Computed values

the reaction CH3N(CH3)CH2CN(CH)CH3* → CH3N(CH2)CH2CN(CH)CH3* + H* on Al/Co-terminated CoAl(110)
functional: rev-vdW-DF2
remark: not checked against measurements
reaction energy (each species adsorbed separately): -0.40 eV

the reaction CH2CHC(O)CHCHC* → CH2CHC(O)CHCC* + H* on Rh(211)
functional: rev-vdW-DF2
remark: not checked against measurements
reaction energy (each species adsorbed separately): 0.11 eV

dissociation of adsorbed CCHCHO into adsorbed CHCHC and O on Ir(111)
functional: optB88-vdW//rev-vdW-DF2
remark: not checked against measurements
reaction energy (each species adsorbed separately): 0.34 eV

conversion of adsorbed MoO2Cl2 and adsorbed SiI3 into adsorbed MoO2Cl and adsorbed SiClI3 on Si-terminated Mo3Si(110)
functional: optB88-vdW//rev-vdW-DF2
remark: this method puts whole depositions too far uphill
reaction energy (each species adsorbed separately): 0.11 eV

dissociation of adsorbed CH3C(CH2)C(CH3)CH2O into adsorbed CH3C(CH2)C(CH3)CHO and H on Ru(10-15)
functional: rev-vdW-DF2
remark: not checked against measurements
reaction energy (each species adsorbed separately): -0.77 eV

hydroxylated α-Al2O3(0001), with 15.3 bridging OH per nm², reaction O-H* + O-AlMe(OiPr)* → (O)2Al(OiPr)* + CH4 (later ligand exchange; following O-H* + AlMe2(OiPr) → O-AlMe(OiPr)* + CH4; the grafted Al is bonded to one O and one OH of the surface), 1.37 nm² cell
functional: HSE06-D3(BJ)//r2SCAN+rVV10
remark: not checked against measurements
reaction energy (to the separated products): -0.48 eV
reaction energy (to the adsorbed products, before desorption): -0.71 eV
desorption energy of the gaseous product: 0.23 eV

bare Mo(110), reaction [C4H9S]* + Mo(MeCp)(CO)2(NO) → [C4H9S]Mo(MeCp)(CO)(NO)* + CO (Mo(MeCp)(CO)2(NO) = dicarbonyl(methylcyclopentadienyl)(nitrosyl)molybdenum) at a full inhibitor layer of butanethiol (bound by BuSH → C4H9S* + ½ H2; 5.9 per nm²), less one molecule per cell,, 1.54 nm² cell
functional: optB88-vdW//r2SCAN+rVV10
remark: not checked against measurements; other bonds change too
reaction energy (from the separated reactants to the adsorbed products): -2.14 eV
reaction energy (from the separated reactants to the separated products): 0.83 eV

the reaction dmap* → CH3N(CH2)CH2CH(CH3)O* + H* on Ni(111), dmap: 1-dimethylamino-2-propoxide
functional: optB88-vdW//rev-vdW-DF2
remark: not checked against measurements
reaction energy (each species adsorbed separately): 0.13 eV

amorphous HfO2 film surface with an areal OH density of 6.7/nm², reaction OH* + tBuCOOH → O2CtBu* + H2O (tBuCOOH = pivalic acid), surface cell area 1.19 nm²
functional: r2SCAN+rVV10
remark: not checked against measurements; one patch of a glass that a learned potential made; other bonds change too
reaction energy (from the separated reactants to the adsorbed products): -1.78 eV
reaction energy (from the separated reactants to the separated products): -0.52 eV
desorption energy of the gaseous product: 1.26 eV

Si3N4 (amorphous), reaction Si-N + H2 → Si-H + H-N of one molecule with one Si-N bond, one site selected for a low-lying transition state and product, d(Si–N) = 1.66 Å, ∠Si–N–Si = 113°, attacked Si with 4 N neighbors, leaving N with 2 Si
functional: r2SCAN on r2SCAN+rVV10 geometries
remark: the same calculation in r2SCAN+rVV10 missed its lab check on reaction energies; a learned potential made the glass; the attacked bond doesn't fully break
reaction energy (from the free gas and the empty glass, negative if favourable): -0.26 eV

methylated amorphous SiO2 (a model of SiOCH), with 2.8 Si-CH3 and 1.4 OH per nm², carrying the product of O-H* + Ru(C6H6)(chd) → O-Ru(C6H6)(chd·H)*, reaction Ru(C6H6)(chd·H)* + H2 → RuH(C6H6)* + chd·H2, surface cell area 1.45 nm²
functional: rev-vdW-DF2//r2SCAN+rVV10
remark: not checked against measurements; one patch of a glass that a learned potential made; the slab may have a lower form
reaction energy (from the separated reactants to the adsorbed products): -0.45 eV
reaction energy (from the separated reactants to the separated products): 0.86 eV
reaction energy (from the separated reactants to the separated products, with the surface annealed): 0.67 eV
desorption energy of the gaseous product: 1.31 eV

Si(100)-(2×1) passivated with one Br per dimer atom (two per dimer), etch step (*Si)2(*SiBr)SiBr + Br2(g) → (*Si)2SiBr2 + *SiBr2 (Br2 breaking the Si-Si dimer bond), 1.18 nm² supercell
functional: rev-vdW-DF2//r2SCAN+rVV10
remark: not checked against measurements; a ligand bridges two atoms, which the equation doesn't show
reaction energy (from the separated reactants to the product): 0.16 eV